First-principles data

Crystal	Symmetry	System	Theory	Remark	Result
PaRu2In	Fm-3m	+0.8% equibiaxial strain in (001)	rVV10	doubtful: the average over energy may be far from the value at the Fermi level itself, and can even change the other way	density of states within about 0.2 eV of the Fermi energy 1.004 states/eV per atom; mean Fermi speed 1.365 10⁵ m/s
Cs2ScAgCl6	Fm-3m	-	PET-MAD-S 1.6 (machine-learned potential)	-	volume 28.7 Å³ per atom
ZnO2	Pa-3	+2% uniaxial strain along [110]	HSE06+BSE	-	ground-state direct-exciton binding energy 1.301 eV; first bright exciton energy EX 3.185 eV; 589 nm reflectivity 10.34 %; refractive index n (λ = 589 nm) 1.948
C4H12Br2CuN20	P4nc	-	r2SCAN+D3(BJ)-ATM	-	volume 10.7 Å³ per atom
Mo5Ni4	I4/mmm	uniaxial strain ε = +1% along [110]	r2SCAN meta-GGA	-	a-axis lattice constant 8.225 Å; length of lattice vector c 3.549 Å; volumetric mass density 9.884 g/cm3; average nearest-neighbour interatomic distance 2.575 Å; shortest Ni–X distance (X in the first shell) 2.566 Å; longest Ni–X distance (X = first-shell neighbor) 2.783 Å
MgSc2N	P63/mmc	-	r2SCAN meta-GGA	-	volume 17.9 Å³ per atom
Fe2CoPd3Ni2	R3m	-	EAM (force field)	-	bulk modulus 160 GPa
C12H8AgN5O3	C2	1.5 GPa	SOGGA11	doubtful	hole conductivity effective mass (directional harmonic mean) 4.661 m_0
RhTeBr	P3m1	-	rev-vdW-DF2	-	volume 24.9 Å³ per atom
VRhCoPd	Pmmm	-	DFT-LDA	-	atomic orbital magnetic moment (most magnetic element) 0.039 μB
CoCu15	P-6m2	-	PBEsol+SOC	doubtful	net magnetization 0.07 μ_B/atom
TaNbWMo	F-43m	uniaxial strain ε = +2.25% along [001]	DFT (PBEsol)	-	density of states within about 0.2 eV of the Fermi energy 0.614 states/eV per atom; mean Fermi speed 7.675 10⁵ m/s; energy difference ΔE with respect to the unstrained lattice 6.146 meV/atom; uniaxial tensile stress (negative in compression) 5.765 GPa
Pb4SnSTe2Se2	C2/m	-	r2SCAN meta-GGA	-	a-axis lattice constant 13.95 Å; cell parameter along the b axis 6.300 Å; length of lattice vector c 9.857 Å; volumetric mass density 7.536 g/cm3; average nearest-neighbour interatomic distance 3.024 Å; cell angle beta (conventional cell) 134.9 °
BNH2	P43212	at 1 GPa	rVV10	-	softest optical mode frequency at q = 0 (negative if unstable) 57.78 cm^-1
Pd6Se	R-3m	+2% uniaxial strain along [1-100]	GFN1-xTB (tight binding)	-	energy difference ΔE with respect to the unstrained lattice 0.461 meV/atom; uniaxial tensile stress (negative in compression) 0.183 GPa
Hg3ZnTe4	Pmm2	-	HSEsol	-	computed band-gap energy 0.26 eV